First-principles data

nonpolar Pbcn phase of HfO$_{2}$ with 3.12% cation-site La and 1.56% anion-site F substitution, cell and ions relaxed to zero stress, single Hf$_{31}$LaO$_{63}$F SQS cell by DFT-PBEsol (remark: not checked against measurements) => energy relative to the polar orthorhombic Pca2_1 phase 58.8 meV per formula unit
bare W(110) surface, reaction Mo(CO)6 → Mo(CO)5* + CO* at a full inhibitor layer of benzotriazole (bound by benzotriazole → C6H5N3*; 2.0 per nm²), lateral cell area 1.48 nm², under 10 Pa of gas by transition-state theory on rev-vdW-DF2//r2SCAN+rVV10 (remark: not checked against measurements; from a constrained structure, not a true saddle; the product can fall back, so it assumes a further step that takes 1 s; with estimated vibrations) => log10 of the site-normalized net reaction rate in s⁻¹ at 150 °C, with competing channels neglected 3.9, log10 of the site-normalized net reaction rate in s⁻¹ at 250 °C, with competing channels neglected 0.4, log10 of the site-normalized net reaction rate in s⁻¹ at 350 °C, with competing channels neglected -2.1
c-Si, interstitial iron atom, charge 0, spin 1, about Td symmetry, nucleus: Si with 4 Si at 2.35 to 2.36 Å, 4.72 Å from the atom with the most spin, mean of 4 alike by DFT-HSE06 (remark: the isotropic part lacks core polarization) => ²⁹Si isotropic hf coupling (A$_{xx}$ + A$_{yy}$ + A$_{zz}$)/3 0.94 MHz, anisotropic HF interaction constant b for ²⁹Si (defined by A∥ = a + 2b) -0.22 MHz
beta-Ga$_{2}$O$_{3}$ [C2/m], vacancy–nitrogen defect pair (V$_{O}$–N$_{O}$), charge-state-specific ground-state geometry by DFT-HSE06 (remark: not checked against measurements) => formation enthalpy change ΔH$_{f}$ of the defect (q = -1, E$_{F}$ = E$_{VBM}$) at -1.5% hydrostatic volumetric strain 14 meV, formation enthalpy change ΔH$_{f}$ of the defect (q = -1, E$_{F}$ = E$_{VBM}$) at +1.5% hydrostatic volumetric strain -23 meV, strain-induced shift in formation energy under -2% in-plane biaxial strain on (001), q = -1, E$_{F}$ = E$_{VBM}$ -55 meV, strain-induced shift in formation energy under +2% in-plane biaxial strain on (001), q = -1, E$_{F}$ = E$_{VBM}$ -76 meV, formation energy relative to the unstrained crystal at -1% strain under [100] uniaxial stress, charge -1, Fermi energy at the valence band edge 68 meV, formation energy relative to the unstrained crystal at +1% strain under [100] uniaxial stress, charge -1, Fermi energy at the valence band edge -74 meV
wurtzite GaN, vacancy–germanium defect pair (V$_{Ga}$–Ge$_{Ga}$), charge-state-specific ground-state geometry by DD-r2SCAN (remark: not checked against measurements) => Ω$_{rel}$ at q = 0 1.4 Å^3, slope of the defect formation energy versus biaxial strain in the (001) plane (tensile positive) for charge state 0 -55 meV/%, rate of change of the formation energy with uniaxial-stress tensile strain along [100], q = 0, lowest value over orientations -34 meV/%, rate of change of the formation energy with uniaxial-stress tensile strain along [100], q = 0, highest value over orientations 4 meV/%
gas-phase reaction Co(EtCp)2 + HF → Co(EtCp)F + EtCpH by transition-state theory on ωB97M(2)//PBE0-D3(BJ) (remark: not checked against measurements; the saddle lies below the separated products; far from the other functionals; a ground state's spin is unsure; the products need a change of spin; the barrier from the reactants' complex may be much higher) => log10(k$_{obs}$/s⁻¹) under pseudo-first-order conditions, 100 Pa co-reactant, 200 °C -12.4, log10(k$_{obs}$/s⁻¹) under pseudo-first-order conditions, 100 Pa co-reactant, 300 °C -9.8, log10(k$_{obs}$/s⁻¹) under pseudo-first-order conditions, 100 Pa co-reactant, 400 °C -7.9
substitutional defect N_S in an unsupported 1T-PtS$_{2}$ sheet one monolayer thick by dielectric-dependent range-separated hybrid r2SCAN (remark: such values missed their lab check) => (+/0) level relative to the valence band maximum 0.19 eV, (+/0) level's depth below the conduction band minimum 2.97 eV, vacuum-referenced (+1/0) charge transition level -7.08 eV, (0/-) level relative to the valence band maximum 2.45 eV, (0/-) level's depth below the conduction band minimum 0.71 eV, vacuum-referenced (0/-1) charge transition level -4.82 eV
non-crystalline Ta$_{2}$O$_{5}$ with 4.7 surface OH groups per square nanometer, reaction O-H* + MoOF4 → O-MoF4(OH)*, in-plane cell area 1.27 nm² by ωB97M-V//r2SCAN+rVV10 (remark: r2SCAN+rVV10 missed its lab check on barriers; a lower path may exist; a proton moves first, over the path's highest saddle; includes a surface proton's move; one patch of a glass that a learned potential made; other bonds change too; the slab has a lower form) => E$_{a}$ from the adsorbed state 0.66 eV
a free-standing (-111) film of 6 cation layers cut from monoclinic (P21/c) HfO2, bare, doped with 2 Sc for Hf and 1 O vacancy per 44 Å² cell, dopants in the second cation layer by r2SCAN+rVV10 (remark: this method missed its lab check) => segregation energy from the film's middle (negative if favorable) -0.113 eV per Sc
cubic AlAs, calcium-for-aluminum substitution by DFT-HSE06 (remark: not checked against measurements) => zero-phonon transition energy for electron capture by the q = 0 defect 1.65 eV, Franck–Condon shift for electron capture at charge 0 0.39 eV, ⟨ħω⟩ (e⁻ capture, initial q = 0) 26 meV, lower limit of the Huang-Rhys parameter for electron capture at q = 0 14.6, configuration-coordinate crossing-point barrier for electron capture by the 0 charge state 1.04 eV, peak photon energy emitted if electron capture by the 0 charge state is radiative 1.27 eV
K2NiF4-type Ba$_{2}$SnO$_{4}$ by G0W0@PBEsol on r2SCAN+rVV10 geometries (remark: not checked against measurements) => calculated E$_{gap}$ 4.6 eV
gas-phase ion-pair formation e⁻ + HfCl2(NEt2) → HfCl2⁻ + NEt2⁺ (rearranged) + e⁻ by r2SCAN-D4//ωB97X-D3(BJ) (remark: not checked against measurements) => thermodynamic threshold (T = 0 K) 8.14 eV
the fcc Ir(111) / 4 atomic planes of rock-salt ZrN(001) / fcc Ir(111) junction, listed from the bottom up, matched at 5:3:5 surface cells, strained by up to 1.8%, each crystal's close-packed rows turned from the last one's by 14° then 14°, the two leads aligned by DFT-r2SCAN (remark: an idealized interface) => Q$_{Bader}$/A of the lower Ir -5.7 e/nm², Q$_{Bader}$/A of the ZrN 11.4 e/nm², Q$_{Bader}$/A of the upper Ir -5.7 e/nm²
initially bare TiN(100) with 1.4 N per nm² removed and 2 O put in place of each, removal of one surface atom as TiO(g), 0.71 nm² slab cell by RPBE//r2SCAN+rVV10 (remark: not checked against measurements; a rebuilt layer, which a real surface needn't reach; an upper bound) => ΔE$_{rem}$ (minimum over sites found, any ligands supplied by the surface) 5.80 eV
surface-hydroxylated m-HfO$_{2}$(-111) (2.3 OH_t and 2.3 OH_br per nm²), O atom (bonded to H and C, and to Hf of the surface; donating an H bond to O) of intact adsorbed MeOH, adsorbed at an areal density of 0.76/nm² by r2SCAN ΔSCF on r2SCAN+rVV10 geometries (remark: its lab check passed, but had no case like this) => O 1s core-electron binding energy (CEBE) from the adsorbate-free substrate's vacuum level on a scale anchored to one measured line 537.99 eV, O 1s chemical shift referenced to the substrate's own O 1s line 2.78 eV, initial-state part of BE(O 1s) − BE(substrate O 1s) 1.25 eV, relaxation contribution to the O 1s chemical shift with respect to the substrate peak 1.53 eV
Ta vacancy in a stack of amorphous HfO2 between TaN(001) electrodes with 4.8 more O per nm², electrode plane in contact with the oxide, interface 1, first shell of 5 N + 1 O, defect coverage 8.0×10¹³ cm⁻² by LAK (remark: one site in one model; includes a wider rearrangement of the stack; not checked against measurements) => formation energy at the electrode's Fermi level (against bcc Ta) -1.71 eV
zinc-blende InAs [F-43m], erbium-for-indium substitution by r2SCAN+rVV10 => minimum Er–As interatomic distance in charge state 0 2.72 Å, displacement of Er from the lattice site in charge state 0 0.12 Å
P21/c Hf$_{0.5}$Zr$_{0.5}$O$_{2}$ co-doped with 6.25% Al and 3.12% Ge on the cation sublattice, charge-compensated by vacancies on 1.56% of O sites, cell and ions relaxed to zero stress, single Zr$_{15}$Hf$_{14}$Al$_{2}$GeO$_{63}$ SQS cell by HSE06 on r2SCAN+rVV10 geometries (remark: not checked against measurements) => highest occupied level relative to that of the polar Pca2_1 phase, aligned at the anions 0.11 eV, conduction-band-minimum shift from the polar Pca21 phase's value, anion-aligned 0.04 eV
fluorinated wurtzite ZnO(0001) (5.6 bridging F/nm²) after adsorption of 5.5 HF/nm², 1.08 nm² slab cell by r2SCAN+rVV10 (remark: a rebuilt layer, which a real surface needn't reach; from a provisional projection; the polar slab has an unscreened field) => mean ICOHP prior to modification of the retained back-bonds to F and O neighbours, for surface Zn later bound to 1 newly introduced F -1.59 eV, post-modification mean ICOHP of intact back-bonds to F and O at surface Zn sites with 1 added F -1.39 eV
Rh(Me-amd)(CO)2 adsorbed on Rh(111), Me-amd: N,N'-dimethylacetamidinate by r2SCAN+rVV10//rev-vdW-DF2 (remark: the same calculation in rev-vdW-DF2 missed its lab check; the slab's lower magnetic state isn't used) => adsorption energy (negative values indicate binding) -4.22 eV, formation energy relative to Rh(s), CH$_{4}$(g), NH$_{3}$(g), H$_{2}$O(g) and H$_{2}$(g) 6.16 eV
Cu [Fm-3m], H bound to a monovacancy, H coordinated by 5 Cu by DFT-r2SCAN => H vibrational energy ħω (lowest of three modes, frozen host lattice) 74 meV, H LVM energy (middle of 3 modes, fixed host) 108 meV, ħω_max of the three H modes (fixed host) 108 meV
gas-phase dissociation InF3(NHMe2)⁻ → InF3⁻ + HNMe2 by ωB97M-V//ωB97X-D3(BJ) (remark: not checked against measurements) => reaction energy for dissociation at 0 K 0.41 eV
gas-phase dissociative ionization e⁻ + BH3(OMe2) → BH3 + Me2O⁺ + 2 e⁻ by r2SCAN-D4//ωB97X-D3(BJ) (remark: not checked against measurements) => thermodynamic threshold (T = 0 K) 10.29 eV
an isolated pair of neutral Rb and Zr atoms, lowest electronic state found, relative to the separate atoms by scalar-relativistic r2SCAN (remark: not checked against measurements; r2SCAN's free Zr atom has a configuration that isn't the lowest in CCSD(T)) => interaction energy at a separation of 3 Å -0.375 eV
C$_{2}$H$_{2}$ adsorbed at the Al-terminated γ-TiAl(110) surface by detailed balance with unit sticking on RPBE//rev-vdW-DF2 (remark: the same calculation in rev-vdW-DF2 missed its lab check on binding energies) => log10 k$_{des}$(200 °C) in s⁻¹ -2.7, log10 k$_{des}$(300 °C) in s⁻¹ 0.7, log10 k$_{des}$(400 °C) in s⁻¹ 3.1
oxidation of the Ge–Sn bond in the GeSn cluster model GeH$_{2}$(OH)-SnH$_{3}$ by HO$_{2}$⁻ in water, concerted oxidation with 3 additional explicit waters, etchant concentration 1 mol L⁻¹ by ωB97M-V/C-PCM//B3LYP-D4 (remark: this method missed its lab check) => Gibbs energy change ΔG for forming the prereaction complex from the separated reactants at 25 °C 6.0 kJ mol⁻¹, Gibbs energy of the transition state relative to the separated reactants (Ge-O forms, Sn-O forms, Ge-Sn breaks, O-O breaks and H transfer, 25 °C) 47.8 kJ/mol, ΔG of the product complex vs. separated reactants (25 °C) -335.2 kJ mol⁻¹
gaseous ReO3F⁻, doublet, anion of: fluorotrioxorhenium by ωB97X-D3(BJ) => zero-point energy E$_{ZP}$ 0.291 eV, min. harmonic vib. freq. 166 cm-1, maximum harmonic wavenumber ν̃_max 1009 cm-1
gas-phase ion-pair formation e⁻ + InMe3(NHMe2) → InMe2(NHMe2)⁺ + CH3⁻ + e⁻ by ωB97M-V//ωB97X-D3(BJ) (remark: not checked against measurements) => thermodynamic threshold (T = 0 K) 7.76 eV
InGaZnO$_{4}$ in the amorphous phase, Ga atom (bonded to 4 O; 3.78 Å from the defect) at interstitial H (charge -1; as a hydroxyl; nearest metals In at 2.4 Å, Zn at 2.5 Å, Ga at 2.6 Å, Zn at 2.9 Å and In at 3.0 Å) by HSE06 on r2SCAN geometries (remark: such values missed their lab check; a learned potential made the glass; the structure isn't a minimum in HSE06; it may ionize in a larger cell; metals trap two of the electrons, and in HSE06 such forms are almost never as stable as charge +1) => C_Q(⁷¹Ga) 7.6 MHz
Ga- and Ta-codoped o-ZrO$_{2}$ (Pca2₁), Ga at 6.25% and Ta at 6.25% of the cation sublattice, unstressed, a single quasi-random Zr$_{28}$Ga$_{2}$Ta$_{2}$O$_{64}$ supercell, uniform P reversal in which polar and spacer layers trade places by DFT-PBEsol (remark: not checked against measurements; another path to the same state is lower) => ferroelectric switching energy barrier 71.0 meV per formula unit
Ru(0001), with a quarter layer of O in hcp hollows (2×2), surface Ru atom (bonded to O and 9 Ru, and to C of the adsorbate; 1.1 Å below the adsorbate-free surface's top heavy atom; one of 2 alike) beside intact adsorbed CH3, coverage 0.99 per nm² by r2SCAN+rVV10 => d(Ru–O) 2.05 Å, Ru-Ru bond length (min) 2.55 Å, longest Ru–Ru bond length 2.87 Å, Ru(surface)-C(adsorbate) bond distance 2.29 Å
gaseous TaHF2, name: difluorohydridotantalum by ωB97M-V without VV10//ωB97X-D3(BJ) (remark: a ground state's spin is unsure) => molecular dipole moment 0.70 D